We ran Quantum ESPRESSO (PBE, equivalent core) on Cl–Si(O)(O)–Si–OH dimers and found that its Si 2p XPS shift of the right-hand atom is 1.09 eV.